Computed values

[LAK on r2SCAN geometries] InAs (F-43m) at a substitutional S doping level of 6.6×10²⁰ cm⁻³ (As-site dopant fraction x = 3.7%), regular array of uncharged dopant atoms, r2SCAN+rVV10-optimized cell of the undoped host, spin-orbit effects omitted (remark: not checked against measurements; the Fermi level is uncertain; the sampled k-points may miss some valleys): EF − E_CBM = 1.252 eV
[RPBE ΔSCF on r2SCAN+rVV10 geometries] bare TiN(100) surface, surface Ti atom (bonded to 5 N, and to Cl of the adsorbate; level with the adsorbate-free surface's top heavy atom) beside the adsorbed product of the step SiMe3Cl → SiMe3* + Cl*, 0.86 nm⁻² coverage (remark: its lab check passed, but had no case like this; its calibration, in a metal, may not carry over; the product may have lower forms): binding energy of the Ti 2p3/2 photoemission line (zero at the Fermi level, calibrated using one measured line) = 455.11 eV